Simulation summary

Task: estimate the DFT-r2SCAN result for EuGaSn [P6₃/mmc, #194].
Answer: density 7.06 g/cm³, energy above competing phases -37 meV/atom, cohesive energy 3.43 eV/atom and states at Fermi level 0.23 per eV per atom

Task: estimate the DFT-r2SCAN result for V₃Os [Fm3̄m, #225].
Answer: density 10.75 g/cm³, energy above competing phases -27 meV/atom, cohesive energy 5.95 eV/atom and states at Fermi level 0.47 per eV per atom

Task: estimate the DFT-r2SCAN result for Ni₂ZnAl [P4/mmm, #123].
Answer: density 7.47 g/cm³, energy above competing phases -2 meV/atom, cohesive energy 4.06 eV/atom and states at Fermi level 0.48 per eV per atom

Task: estimate the r²SCAN+rVV10 result for ThOsI [P6₃/mmc, #194].
Answer: density 9.73 g/cm³, energy above competing phases 74 meV/atom, cohesive energy 6.24 eV/atom and states at Fermi level 0.73 per eV per atom